Task: estimate the HSE06 result for the Cl_C–B_C center in 4H-carborundum (ground-state structure at each charge state q) (remark: not checked against measurements).
Answer: ΔE_f (q = 0) at a hydrostatic volume change ΔV/V_0 = -1.5% 361 meV, ΔE_f (q = 0) at a hydrostatic volume change ΔV/V_0 = +1.5% -357 meV, formation enthalpy change of the defect in charge state 0 with -2% equibiaxial strain in the (001) plane 906 meV, formation enthalpy change of the defect in charge state 0 with +2% equibiaxial strain in the (001) plane -958 meV, formation enthalpy change of the defect in charge state 0 with uniaxial loading along [100] to -1% strain, preferred orientation 151 meV and formation enthalpy change of the defect in charge state 0 with uniaxial loading along [100] to +1% strain, preferred orientation -207 meV

Q: What does r²SCAN+rVV10 give for the reaction Mg-O + NH3 → Mg-NH2 + H-O of one molecule with one Mg-O bond in amorphous-phase CaMgSi2O6 (at one 2.01 Å bond picked for a low transition state, with the attacked Mg bonded to 4 O, and the leaving O to 1 Si, 2 Mg and 1 Ca at angles of 87°, 113° and 126° to the bond) (remark: barely checked against measurements; a learned potential made the glass; other bonds change too; probably about 0.2 eV too low, to judge by coupled cluster on molecules; the search is unsure in glasses with a metal)?
A: The saddle-point energy (isolated molecule + pristine glass taken as zero) is 0.85 eV and the reaction barrier measured from the molecule's most stable state beside the bond is 1.41 eV.

Q: What does HSE06 give for Ti_i in tellurantimony (diantimony tritelluride) (remark: an unsure finite-size correction; a lower state may be missing; a charge may not be stable; this method missed its lab check on levels)?
A: The zero-phonon transition energy for electron capture by the q = +3 defect is 0.30 eV.

Task: estimate the DD-r²SCAN + one-dimensional multiphonon theory with HSE06 coupling result for Au on Si's site in zinc-blende SiGe [F-43m] (an ordered alloy, net spin 2 μB at charge +1 and 1 μB at charge 0) (remark: the spin is unsure; a lower electronic state was found; from an extrapolated curve; such values missed their lab check badly, and real capture can be far faster).
Answer: hole capture cross section by direct multiphonon emission at room temperature for the defect in charge state 0 3.3e-14 cm²

Task: estimate the r²SCAN result for an O atom (bonded to 1 Ga and 2 Zn; 3.23 Å from the defect) at an O vacancy (charge +2; the missing O was bonded to 2 Ga and 2 Zn; nearest metals Ga at 1.7 Å, Zn at 2.1 Å, Ga at 2.5 Å, Zn at 2.7 Å and Ga at 3.1 Å) in a-InGaZnO4 at a low density of 4.75 g/cm³ (remark: not checked against measurements; a learned potential made the glass; includes a lasting rearrangement of the glass; without the cell's charged background, about 0.2 eV higher per unit of positive charge; with the core hole its sign may differ).
Answer: O 1s BE shift (initial state only) vs. mean O BE of the defect-free film 0.34 eV and initial-state O 1s core-level binding energy shift relative to the same atom in the defect-free structure 0.51 eV

Q: What does HSE06 give for near-interface N_O with added H in a-SiO2/a-InGaZnO4 (model 2) (a-InGaZnO4 side of interface 2, d = 3.5 Å) (remark: one site in one model; includes a wider rearrangement of the stack; an unsure charge correction; its depth differs with its charge; the passivant doesn't stay bonded at the defect; not checked against measurements)?
A: The binding energy of H relative to a free H atom (positive if bound), charge state +5 before and after binding is 3.65 eV, the binding energy of H relative to a free H atom (positive if bound), charge state +4 before and after binding is 3.97 eV and the dissociation energy for release of a free H atom, E_F = E_VBM of a-InGaZnO4 is 4.80 eV.

Task: estimate the r²SCAN result for an In atom (bonded to 6 O; 2.23 Å from the defect) at an O vacancy with two H 4.3 Å away (charge 0; as two H on metals; the missing O was bonded to 4 In; the metals nearest to the vacant site are In at 2.2 Å, In at 2.7 Å, In at 2.7 Å, In at 2.9 Å and Zn at 3.0 Å) in non-crystalline In-Zn oxide of metal composition In:Zn = 1:2 (remark: not checked against measurements; a learned potential made the glass; includes a lasting rearrangement of the glass; with the core hole its sign may differ).
Answer: In 1s BE shift (initial state only) vs. mean In BE of the defect-free film -0.15 eV and initial-state In 1s core-level binding energy shift relative to the same atom in the defect-free structure -0.42 eV

Task: estimate the rev-vdW-DF2 result for *Al(CH3)3 → *Al(CH3)2 + *CH3 on RhAl(110) (Al/Rh-terminated, Rh precoverage 15.8 nm⁻²) (A = 1.01 nm²) (remark: this method missed its lab check on clean surfaces' barriers; a bond is so stretched that an adsorbate may be little more than its pieces; an adsorbed state may be short-lived; it may split as it lands; only an estimate, as no saddle converged; further bonds break past the saddle).
Answer: activation energy from the adsorbed reactant 0.10 eV

Q: What does harmonic transition-state theory on r²SCAN+rVV10//rev-vdW-DF2 give for SiH2I2(ads) → SiHI2(ads) + H(ads) on NbSi2(10-12) (Si termination, Cl precoverage 9.1 nm⁻²) (A = 1.53 nm²) (remark: the same calculation in rev-vdW-DF2 missed its lab check on clean surfaces' barriers; the surface itself rearranges; the layer rearranges into a lower form than its reference; it may split as it lands; the layer has a lower arrangement that the search missed; counts from the reactant's rearranged layer; the top may be too high, as its layer is in a higher form than the reactant's; the search may have missed a lower arrangement of the layer; may include a further rebuilding of the surface)?
A: The log10 of the forward rate constant in s⁻¹ at 200 °C is -8.1, the log10 of the forward rate constant in s⁻¹ at 300 °C is -4.4 and the log10 of the forward rate constant in s⁻¹ at 400 °C is -1.7.

Q: What does r²SCAN give for an O atom (bonded to 3 In and 1 Ga; 3.69 Å from the defect) at interstitial H (charge -1; as H on metal; nearest metals In at 1.7 Å, Ga at 2.6 Å, In at 2.8 Å, In at 3.0 Å and In at 3.4 Å) in non-crystalline In-Ga oxide of metal composition In:Ga = 2:1 (remark: not checked against measurements; a learned potential made the glass; usually not the lowest form at this charge; includes a lasting rearrangement of the glass; without the cell's charged background, about 0.2 eV higher per unit of positive charge; with the core hole its sign may differ)?
A: The O 1s BE shift (initial state only) vs. mean O BE of the defect-free film is 0.39 eV and the initial-state O 1s core-level binding energy shift relative to the same atom in the defect-free structure is -0.10 eV.

Task: estimate the HSE06-D3(BJ)//r²SCAN+rVV10 result for the reaction Al(CH3)3(g) → Al(CH3)2* + CH3* (dissociative adsorption; Al(CH3)2 goes to the N atom and CH3 to the In atom) at two top atoms that face each other across a trough (bare In and bare N) on clean InN(10-10) (1.61 nm² cell) (remark: not checked against measurements).
Answer: ΔE_ads before reaction (negative if bound) -2.66 eV and reaction energy from separated reactants to product -2.68 eV

Q: What does HSE06 ΔSCF on r²SCAN geometries give for the Nb_Ti–Mg_Ti center in tetragonal strontium titanium trioxide [I4/mcm, #140] (charge -1, atom: O with 1 Nb at 1.90 Å, 1 Mg at 2.01 Å and 4 Sr at 2.64 to 2.94 Å, 1.9 Å from the defect) (remark: such values missed their lab check)?
A: The ΔE_B(O 1s) relative to the same site in the perfect lattice is 0.14 eV and the O 1s core-level shift with respect to the site-averaged pristine bulk value is 0.13 eV.